formula  symmetry  functional  result
NbRuGe  Pnma  r²SCAN  volume 15 Å³/atom
La2CrN4  Pnma  r²SCAN  density 6.28 g/cm³
Rh2Pd4Pt5  C2/m  r²SCAN  plasma frequency 4.80 eV; rms Fermi velocity 3.41 ×10⁵ m/s; resistivity times mean free path 8.89 ×10⁻¹⁶ Ω m²; lowest plasma frequency 4.41 eV; highest plasma frequency 4.99 eV; resistivity times mean free path along best axis 8.28 ×10⁻¹⁶ Ω m²
RbBaPuO4  I4mm  r²SCAN  energy above hull 0.0 meV/atom; cohesive energy 5.34 eV/atom; density 6.79 g/cm³; formation energy with spin-orbit coupling -2.896 eV/atom
Y4AgIn  P4/mmm  r²SCAN  volume 28 Å³/atom
SrPuCl4  C2/c  r²SCAN+rVV10  volume 27 Å³/atom
Ba2AgTaO6  Fm-3m  r²SCAN  magnetic moment 0.0 μB/atom
CsCl-type MgAu  -  r²SCAN  unscreened plasma energy of free electrons 9.00 eV; lowest plasmon 7.66 eV; plasmonic quality −ε1/ε2 at 633 nm 2.3; sunlight absorbed by an opaque piece 14 %; daylight through a 10 nm film 23 %; mean interband ε2 from 800 to 2500 nm 20
Sr2Pd4Ge3Sb  P-4m2  r²SCAN  resistivity times mean free path along worst axis 48.9 ×10⁻¹⁶ Ω m²
Ta3Mo2Pt  P4/mmm  r²SCAN  mean Bader basin volume (Ta) 14.8 Å³; mean Bader basin volume (Mo) 17.4 Å³; mean Bader basin volume (Pt) 20.9 Å³
full-Heusler Pd2HfIn  -  r²SCAN  shear modulus 38.4 GPa; Young's modulus 107 GPa; Poisson ratio 0.39; density 12 g/cm³; hydrostatic bulk modulus 160 GPa; universal anisotropy index 3.1
Hf2NbC3  Pnma  r²SCAN  states at Fermi level with spin-orbit coupling 0.24 per eV per atom; cohesive energy with spin-orbit coupling 7.82 eV/atom
Cu2MgSiTeSe3  Cm  r²SCAN with spin–orbit coupling  valence split off energy 0.20 eV; valence spin splitting 0.00 meV; valence spin splitting coefficient α 0.14 eV Å; conduction spin splitting 0.00 meV; conduction spin splitting coefficient α 0.20 eV Å
Ti3CO  C2/c  r²SCAN  elastic constant (C44) 90.7 GPa; elastic constant (C55) 115 GPa; elastic constant (C66) 92.9 GPa; elastic constant (C15) 4.1 GPa; elastic constant (C25) -11.7 GPa; elastic constant (C35) -8.9 GPa
Fe2Ge3  P-4c2  r²SCAN  formation energy 0.1 eV/atom
Ba2RhZnN  P4/mmm  r²SCAN+rVV10  interband ε2 (0.5 eV) 41; interband ε2 (0.75 eV) 23; interband ε2 (1 eV) 27; interband ε2 (1.25 eV) 19; interband ε2 (1.5 eV) 11; interband ε2 (2 eV) 10
Ni5Zn  Cmmm  r²SCAN  reflectance (450 nm) 62 %; reflectance (550 nm) 66 %; reflectance (633 nm) 69 %; reflectance (650 nm) 69 %
BaPt2InGa  P4/nmm  r²SCAN  plasma frequency 4.75 eV; rms Fermi velocity 6.28 ×10⁵ m/s; resistivity times mean free path 14.2 ×10⁻¹⁶ Ω m²; lowest plasma frequency 3.44 eV; highest plasma frequency 5.29 eV; resistivity times mean free path along best axis 11.2 ×10⁻¹⁶ Ω m²
ErMoC2  Pnma  r²SCAN  states at the Fermi level 0.35 per eV per atom
Ti6SnBi  Pm-3  r²SCAN  interband ε2 (0.5 eV) 39; interband ε2 (0.75 eV) 46; interband ε2 (1 eV) 37; interband ε2 (1.25 eV) 30; interband ε2 (1.5 eV) 27; interband ε2 (2 eV) 22
SrCaIrSi  R3m  r²SCAN+rVV10  field gradient Vzz (Sr) -3.97 ×10²¹ V/m²; field gradient's asymmetry (Sr) 0.00; quadrupole coupling size (Sr) 29.3 MHz; highest NQR line (Sr) 4.88 MHz; field gradient Vzz (Ca) -0.20 ×10²¹ V/m²; field gradient's asymmetry (Ca) 0.00
La8Ir3PTe4  R-3m  r²SCAN+rVV10  states at the Fermi level per eV per atom of its element (La 5d) 0.82; states at the Fermi level per eV per atom of its element (La 4f) 0.077; states at the Fermi level per eV per atom of its element (Ir 5d) 0.11; states at the Fermi level per eV per atom of its element (P 3p) 0.18; states at the Fermi level per eV per atom of its element (Te 5s) 0.010; states at the Fermi level per eV per atom of its element (Te 5p) 0.13
TlAcF4  I4_1/amd  r²SCAN  distance to the next valence band 0.00 eV
Ca2Mg2PuN4  C2/m  r²SCAN  mean Bader basin volume (Ca) 13.7 Å³; mean Bader basin volume (Mg) 5.8 Å³; mean Bader basin volume (Pu) 16.6 Å³; mean Bader basin volume (N) 20.2 Å³